Computed values

monoclinic La3YO6 (Cm, No. 8), -2% isotropic strain within the (001) plane / DFT (PBEsol) / longest distance from Y to its first shell of neighbours: 2.665 Å / strain normal to the (001) plane: 1.105 %
monoclinic Y3ScSi6N8O6 (Cm, No. 8), under uniaxial strain of +0.5% in the [100] direction / DFT (PBEsol) / longest distance from Y to its first shell of neighbours: 2.914 Å / mean transverse strain: -0.114 %
FeB-type YNi, +0.8% isotropic strain within the (001) plane / DFT (PBEsol) / longest distance from Y to its first shell of neighbours: 2.906 Å / strain normal to the (001) plane: -0.953 %
monoclinic YInGa4Al2N8 (Pm, No. 6), under uniaxial strain of +1.2% in the [100] direction / DFT (PBEsol) / longest distance from Y to its first shell of neighbours: 2.227 Å / mean transverse strain: -0.348 %
monoclinic LaYSc2O6 (Cm, No. 8), under uniaxial strain of +2.25% in the [100] direction / r2SCAN meta-GGA / longest distance from Y to its first shell of neighbours: 2.456 Å / mean transverse strain: -0.414 %
monoclinic Ba2YCu5S6 (C2/m, No. 12), +1.5% isotropic strain within the (100) plane / DFT (PBE) / longest distance from Y to its first shell of neighbours: 2.784 Å / strain normal to the (100) plane: -1.377 %
YScNb2O8 (P1), -0.5% uniaxial strain along [010] / DFT (PBE) / longest distance from Y to its first shell of neighbours: 2.376 Å / mean transverse strain: 0.128 %
monoclinic YInSc5N7 (Cm, No. 8), -1% isotropic strain within the (001) plane / DFT (PBEsol) / longest distance from Y to its first shell of neighbours: 2.365 Å / strain normal to the (001) plane: 0.616 %